DFT-r2SCAN run on Ni1 O3 Pt1 (R-3, rhombohedral) finished: electron effective mass = 3.00 m0
DFT-r2SCAN run on Ge7S2Se2Te3 (R-3m) (remark: doubtful: the gap is so narrow that the bands may be inverted) finished: electron effective mass = 0.14 m0
DFT-PBEsol run on Mg2HgZn2Se5 (R3m) finished: electron effective mass = 0.08 m0
DFT-PBEsol run on K2SeI4 (I4/mmm) finished: electron effective mass = 0.42 m0
DFT-r2SCAN run on Mg1 O8 P2 Pb1 (C2/m, monoclinic) finished: electron effective mass = 0.73 m0
DFT-r2SCAN run on Al1 F4 In3 O4 (P3m1, trigonal) finished: electron effective mass = 0.34 m0
PBEsol+D3(BJ) run on F5 Ga1 Li2 (P4/mmm, tetragonal) finished: electron effective mass = 0.64 m0
DFT-PBEsol run on Ca1 O1 Se1 Zn1 (P6_3mc, hexagonal) finished: electron effective mass = 0.20 m0
GFN1-xTB (tight binding) run on C6 Pb1 Si5 (C222, orthorhombic) finished: electron effective mass = 0.41 m0
DFT-HSE06 run on Ge1 Mg2 P1 Sb3 Si1 (P1, triclinic) (remark: doubtful) finished: electron effective mass = 0.38 m0
DFT-PBEsol run on Ga1 O3 Sb1 (R3m, rhombohedral) finished: electron effective mass = 0.35 m0
vdW-DF2 run on Mg4MnSe2Te3 (Imm2) (remark: not the ground state) finished: electron effective mass = 8.52 m0
DFT-PBEsol run on Cs1 Rb1 Se1 (P4/nmm, tetragonal) finished: electron effective mass = 0.31 m0
mTASK run on Ag1 Cl4 H2 Rb1 (I222, orthorhombic) finished: electron effective mass = 0.74 m0
GLLB-SC run on Ge2 N8 Si3 Sn1 (R-3m, rhombohedral) finished: electron effective mass = 0.28 m0
DFT-PBEsol run on Cd2 Mg1 Te4 Zn1 (R3m, rhombohedral) finished: electron effective mass = 0.09 m0
GLLB-SC run on Ca2 Pb1 Se1 Sr1 Te3 (Pm, monoclinic) (remark: doubtful) finished: electron effective mass = 0.32 m0
HSE06+D3(BJ) run on S10 Sn3 Zr2 (P-3m1, trigonal) finished: electron effective mass = 0.57 m0
DFT-r2SCAN run on Ga4 S3 Se2 Te1 (Cm, monoclinic) (remark: doubtful) finished: electron effective mass = 0.49 m0
DFT (LDA) run on F2 Ge1 N2 Sr2 (P-3m1, trigonal) finished: electron effective mass = 0.58 m0
AM05 run on Rb2Li2ThO4 (C2/m) finished: electron effective mass = 0.47 m0
DFT-PBEsol run on Mg4 S1 Se1 Te2 (Pmm2, orthorhombic) finished: electron effective mass = 0.22 m0
DFT-r2SCAN run on In4GaAl3Sb8 (I-4m2) finished: electron effective mass = 0.05 m0
r2SCAN+rVV10 run on I2 Se2 Sn3 (C2/m, monoclinic) finished: electron effective mass = 0.31 m0